## Sb in place of one Mo atom 4.6 Å below the Si-terminated hexagonal MoSi2(10-11) surface
r2SCAN+rVV10 on rescaled rev-vdW-DF2 geometries results
remark: the same calculation in rev-vdW-DF2 missed its lab check on pure metals
substitution energy of Sb for Mo (Sb referenced to gas-phase SbH3 minus 3/2 H2, Mo to solid Mo): 4.97 eV

## TiN(100) with one N at 2.1 Å depth replaced by W, W relaxes off the site
r2SCAN+rVV10 on rescaled rev-vdW-DF2 geometries results
remark: the same calculation in rev-vdW-DF2 missed its lab check on pure metals; run without spin, though it may be magnetic; metastable, as a structure with a displaced host atom lies over 1 eV lower
E_subst(W_N) relative to W(s) and NH3(g) − 3/2 H2: 11.85 eV
solute segregation energy (zero at the corresponding site 4.3 Å deep, negative where this site is more stable): 0.29 eV

## Si-terminated C49-TiSi2(021) with Ta in place of one Si atom 5.4 Å below the surface, axes a < c < b
rev-vdW-DF2 results
remark: this method missed its lab check on pure metals; the real surface would probably be partly covered by its own adatoms
substitutional formation energy E_form (Ta supplied by solid tantalum, Si removed to solid silicon): 1.45 eV

## Rh in place of one Si atom 5.1 Å below the Si/Ti-terminated Ti5Si3(0001) surface
BEEF-vdW on rescaled rev-vdW-DF2 geometries results
remark: the same calculation in rev-vdW-DF2 missed its lab check on pure metals
substitutional formation energy E_form (Rh supplied by solid rhodium, Si removed to solid silicon): 1.19 eV

## single Hf impurity on a subsurface Ni site 2.0 Å deep in ferromagnetic Ni(111)
BEEF-vdW on rescaled rev-vdW-DF2 geometries results
remark: the same calculation in rev-vdW-DF2 missed its lab check on pure metals
formation energy of substitutional Hf on the Ni site, referenced to solid Hf and ferromagnetic solid Ni: -1.45 eV
solute segregation energy (zero at the corresponding site 4.0 Å deep, negative where this site is more stable): -0.30 eV